First-principles data

Within HSE06, tetragonal Al2Au4Mn in #139 is found to have an electronic density of states near the Fermi level (within about 0.4 eV) of 0.261 states/eV per atom and a largest atomic spin magnetic moment of 4.208 Bohr magnetons. Within r²SCAN+rVV10, the (0 1 0) face of monoclinic ZnCd3Se3Te in #8 (8.6 Å thick film) is found to have an electron affinity (EA) of 3.97 eV. Zr substituting for In (site 2 of 2) in Gd3InO6 in R-3 (1 in 4) was studied in PBEsol, where its net magnetic moment of the simulation cell (spin only) equals 83.07 Bohr magnetons and its largest atomic spin magnetic moment equals 6.806 Bohr magnetons. Within r²SCAN, neutral antisite Se on the Si sublattice (SeSi) in monoclinic HgAg2SiSe2Te2 in #5 (simulation box of 32 atoms) is found to have an avg. 1NN radial relaxation around the defect (+ outward, − inward) of 0.229 Å and a largest atomic shift in the host crystal of 0.485 Å. The (11-20) face of rhombohedral CuScOS in #166 (7.2 Å thick film) was studied in r²SCAN+rVV10, where its ionization energy equals 5.04 eV. A Co dopant on a Ni site (CoNi) in tetragonal Al4NiPtRu2 in #123 (1 out of 4) was studied in r²SCAN+rVV10, where its electronic density of states near the Fermi level (within about 0.4 eV) equals 0.289 states/eV per atom, its near-E_F spin polarization equals -0.02 %, its net magnetic moment of the simulation cell (spin only) equals 0.931 Bohr magnetons and its largest atomic spin magnetic moment equals 1.102 Bohr magnetons. Te substituting for P in Ti2PBi in P63/mmc (1 in 8) was studied in r²SCAN+SOC (remark: doubtful: it includes the strain energy of another functional's geometry), where its substitution energy E_sub equals 1.92 eV. Within MS1, orthorhombic SnSrO3 in #74 is found to have a calculated largest spacing between adjacent energy levels near the Fermi level of 2.324 eV and a calculated HOMO-LUMO energy gap ΔE_HL of 2.324 eV. In experiments on SnSrO3 (Pnma), the band gap is 4.16 eV. Within r²SCAN+rVV10, a neutral H interstitial in ScVCr2O6 in R3 (40-atom cell) is found to have a net magnetic moment of the simulation cell (spin only) of 15 Bohr magnetons and a largest atomic spin magnetic moment of 2.515 Bohr magnetons. Within vdW-DF3-opt1, the (1 0 0) face of tetragonal Pd7Nb in #139 (9.8 Å thick film) is found to have an electronic density of states near the Fermi level (within about 0.2 eV) of 0.700 states/eV per atom. The (1 0 0) face of orthorhombic GaB4As5 in #44 (5.2 Å thick film) was studied in PBEsol, where its surface formation energy equals 1.24 J m-2. orthorhombic GaSBr in #31 was studied in PBEsol+D3(BJ) (remark: doubtful: it includes the strain energy of another functional's geometry), where its ΔE_f equals -0.92 eV/atom.